DFT results

We ran r2SCAN on a Zn atom (bonded to 4 O; 2.07 Å from the defect) at an O vacancy (charge +2; the missing O was bonded to 1 In, 1 Ga and 2 Zn; nearest metals Zn at 2.1 Å, In at 2.2 Å, Zn at 2.3 Å, Ga at 2.6 Å and Ga at 3.6 Å) in InGaZnO4 (amorphous, quench rate = 3 K/ps) (remark: not checked against measurements; a learned potential made the glass; includes a lasting rearrangement of the glass; without the cell's charged background, about 0.2 eV higher per unit of positive charge; with the core hole its sign may differ) and found that its Zn 1s binding energy shift without final-state effects, relative to the Zn average in the defect-free film is -0.06 eV and its initial-state contribution to the Zn 1s binding energy shift, referenced to the same atom with no defect present is -0.02 eV.